With HSE06 + one-dimensional multiphonon theory, we obtain for F at the O position in alpha-quartz silicon(IV) oxide (P3_221) (net spin 0 μB at charge +1 and 1 μB at charge 0) (remark: one charge is never the lowest (negative U); one vibration describes it poorly; such values missed their lab check badly, and real capture can be far faster) a hole capture cross-section σp at 300 K via direct multiphonon emission, defect charge q = 0 before capture of 1.7e-24 cm², a hole capture cross-section σp at 450 K via direct multiphonon emission, defect charge q = 0 before capture of 7.9e-24 cm², a Cp (300 K, direct multiphonon capture, defect charge q = 0 before capture) of 9.7e-18 cm³/s and a local Arrhenius activation energy of the cross-section for capturing a hole at charge 0, near 300 K of 0.07 eV.
With HSE06 + one-dimensional multiphonon theory, we obtain for a missing O atom in sinoite (disilicon dinitride oxide) (net spin 0 μB at charge +2 and 1 μB at charge +1) (remark: one charge is never the lowest (negative U); the repulsion is overstated; such values missed their lab check badly, and real capture can be far faster) a hole capture cross-section σp at 300 K via direct multiphonon emission, defect charge q = +1 before capture of 1.2e-21 cm², a hole capture cross-section σp at 150 K via direct multiphonon emission, defect charge q = +1 before capture of 1.3e-23 cm², a hole capture cross-section σp at 450 K via direct multiphonon emission, defect charge q = +1 before capture of 9.8e-21 cm², a Cp (300 K, direct multiphonon capture, defect charge q = +1 before capture) of 9.3e-15 cm³/s and a local Arrhenius activation energy of the cross-section for capturing a hole at charge +1, near 300 K of 0.15 eV.